Computed values

Calculations on KHI2 (I4/mcm, #140) with r²SCAN+D4 yield a lowest zone-centre optic mode frequency (negative when imaginary) of 30.18 1/cm, a mean electronic dielectric constant ε∞ of 3.389, a zero-frequency electronic refractive index (directional average) of 1.841 and a double refraction (ne − no) of -0.270.

Calculations on ScPd6Sb (P4/mmm, #123) with LDA (VWN) yield an electronic density of states near the Fermi level (within about 0.2 eV) of 0.325 states/eV per atom.

Calculations on rubidium silicide (P3m1, #156) with HSE06+D3(BJ) (remark: doubtful: differences from other cells or methods may come from unequal k-meshes, smearings or other settings) yield an electronic density of states near the Fermi level (within about 0.2 eV) of 0.246 states/eV per atom and an average band velocity magnitude at EF of 4.683 10⁵ m/s.

Calculations on RbAgAu2Se2 (C2/m, #12) with optB88-vdW yield an enthalpy of formation of -0.43 eV/atom.

Calculations on Hg5S3SeTe (R3m, #160) with GGA-PBEsol yield an enthalpy of formation of -0.16 eV/atom.

With DFT-LDA, we obtain for NbRuIrCu (Pmmm, #47) an electronic density of states near the Fermi level (within about 0.2 eV) of 0.865 states/eV per atom and an average band velocity magnitude at EF of 2.938 10⁵ m/s.

With r²SCAN, we obtain for GaAl2N3 (Immm) (-0.8% uniaxial strain along [010]) a longest Al bond length in the first coordination shell of 2.060 Å and a mean transverse normal strain of 0.247 %.

Calculations on Al2SnSe (I-42d, #122) (+3% biaxial strain parallel to (110)) with GGA-PBEsol (remark: without LO-TO splitting) yield a highest Γ-point phonon frequency of 326 1/cm.

Calculations on Ac4SeS3Te2 (Cm) with r²SCAN yield a volume per atom of 34.2 A^3/atom.

Calculations on Mg3ZnGa2Al3 (P-62m) with GGA-PBEsol yield an enthalpy of formation of -0.11 eV/atom.

Calculations on ZnGa2SnO6 (P-3m1) with HSE06+D3(BJ) yield an electron effective mass of 0.32 m_e.

With r²SCAN+D3(BJ), we obtain for lutetium niobate (Cmcm, #63) a volume per atom of 15.3 A^3/atom.

With r²SCAN, we obtain for In2SnPb (I-4m2, #119) (+2% strain applied along the [010] axis) an electronic density of states near the Fermi level (within about 0.2 eV) of 0.510 states/eV per atom and a uniaxial tensile stress (negative in compression) of 0.380 GPa.

With OFR2, we obtain for NiAu3 (P6_3/mmc, #194) a computed VBM–CBM gap of 0.00 eV.

Calculations on Li2ThBr2I4 (C2/m, #12) with r²SCAN yield a volume per atom of 42.1 A^3/atom.

Calculations on Cu4HgO5 (I4/m, #87) with HSE yield a volume per atom of 10.7 A^3/atom.

Calculations on Ga5Al2As4Sb3 (R3m) (-1% biaxial strain in the (10-10) plane) with r²SCAN yield a lowest zone-centre optic mode frequency (negative when imaginary) of 31.64 1/cm.

With r²SCAN, we obtain for Al6P5As (P-4m2, #115) (+1.6% strain applied along the [001] axis) (remark: without LO-TO splitting) a highest Γ-point phonon frequency of 486 1/cm.

Calculations on Au2AgSn (I-4m2) with GGA-PBEsol yield a lowest zone-centre optic mode frequency (negative when imaginary) of 68.68 1/cm, a phonon resistivity ρph perpendicular to c at T = 300 K of 10.11 μΩ-cm, a phonon-induced electrical resistivity in the c direction at 300 K of 19.18 μΩ-cm, an electron-phonon coupling parameter of 0.385 and an electronic MFP λe (T = 300 K) of 11.44 nm.

With r²SCAN, we obtain for TaRhNi4 (F-43m, #216) (+1.5% biaxial strain parallel to (001)) (remark: without LO-TO splitting) a highest Γ-point phonon frequency of 420 1/cm.

Calculations on SrCuSn3 (I4mm, #107) (with the lattice vectors of SrCuGe3) with r²SCAN yield a ρ0 × λ (∥ c) of 67.97 10⁻¹⁶ Ω m².

Calculations on ZrRhSb (F-43m, #216) (+1.5% biaxial strain parallel to (110)) with SCAN+rVV10 yield a volume per atom of 20.8 A^3/atom.

With GGA-PBEsol, we obtain for Y2S2Te (Immm, #71) an enthalpy of formation of -1.91 eV/atom.

Calculations on Zn3HgS3Te (Pmm2, #25) with GGA-PBEsol yield an enthalpy of formation of -0.55 eV/atom.